PET-MAD-S 1.6 (machine-learned potential) gives monoclinic CdHg<sub>3</sub>Ge<sub>2</sub>Te<sub>8</sub> [C2, no. 5] an energy of formation of -0.19 eV per atom.

r²SCAN+rVV10 gives an In<sub>Pd</sub> center in tetragonal BaLa<sub>2</sub>PdO<sub>5</sub> [P4/mbm, no. 127] (sublattice concentration 1/4) a substitution energy of 0.91 eV.

PBEsol gives an In<sub>Al</sub> center in hexagonal Au<sub>7</sub>Al<sub>3</sub> [P6<sub>3</sub>mc, no. 186] (sublattice concentration 1/12) a density of states within about 0.4 eV of the Fermi level of 0.280 states/eV per atom.

r2SCAN predicts that a Hf<sub>Zr</sub> center (site 1 of 2) in monoclinic Zr<sub>3</sub>Ir<sub>2</sub>NiZnAl<sub>2</sub> [Cm, no. 8] (sublattice concentration 1/9) has a lattice constant a of 7.156 Å, a lattice constant b of 12.25 Å, a lattice constant c of 3.423 Å, a mean distance from the doped site to its 11 nearest neighbours of 2.908 Å and a change in volume per atom of -0.223 %.